With DFT (r2SCAN), we obtain for VNiZn2 (P4mm) an absorptive part ε2 of the interband dielectric function averaged from 800 to 2500 nm of 46.
Calculations on Ca3AuAl3Sn2 (P-62m) with DFT (r2SCAN) yield an absorptive part ε2 of the interband dielectric function averaged from 800 to 2500 nm of 26.
With DFT (r2SCAN), we obtain for HfCuAu (I4mm) an absorptive part ε2 of the interband dielectric function averaged from 800 to 2500 nm of 24.
Calculations on RhPt (R-3m) with DFT (r2SCAN) yield an absorptive part ε2 of the interband dielectric function averaged from 800 to 2500 nm of 79.
With DFT (r2SCAN), we obtain for Sr2AgZn3Ge4 (P-4m2) an absorptive part ε2 of the interband dielectric function averaged from 800 to 2500 nm of 27.
With DFT (r2SCAN), we obtain for CaRu4Sn6 (I-42m) an absorptive part ε2 of the interband dielectric function averaged from 800 to 2500 nm of 18.
Calculations on NbNi2TeSe2 (P2_1/m) with r2SCAN+rVV10 yield an absorptive part ε2 of the interband dielectric function averaged from 800 to 2500 nm of 14.
Calculations on HfV2H4 (I4_1/a) with DFT (r2SCAN) yield an absorptive part ε2 of the interband dielectric function averaged from 800 to 2500 nm of 40.
Calculations on Ta6NiRu5 (Immm) with DFT (r2SCAN) yield an absorptive part ε2 of the interband dielectric function averaged from 800 to 2500 nm of 41.
Calculations on Ag8Au2Ga (C2/m) with DFT (r2SCAN) yield an absorptive part ε2 of the interband dielectric function averaged from 800 to 2500 nm of 37.
Calculations on LaNb6Sn6 (P6/mmm) with DFT (r2SCAN) yield an absorptive part ε2 of the interband dielectric function averaged from 800 to 2500 nm of 42.
With DFT (r2SCAN), we obtain for W2CuP3 (C2/m) an absorptive part ε2 of the interband dielectric function averaged from 800 to 2500 nm of 39.
With DFT (r2SCAN), we obtain for Y2FeB10 (Pbam) an absorptive part ε2 of the interband dielectric function averaged from 800 to 2500 nm of 9.6.
Calculations on Ca3YZr2As6 (C2/m) with DFT (r2SCAN) yield an absorptive part ε2 of the interband dielectric function averaged from 800 to 2500 nm of 12.
Calculations on BaRh3Si2 (Imma) with DFT (r2SCAN) yield an absorptive part ε2 of the interband dielectric function averaged from 800 to 2500 nm of 17.
With DFT (r2SCAN), we obtain for Ir2Ga (P2/m) an absorptive part ε2 of the interband dielectric function averaged from 800 to 2500 nm of 35.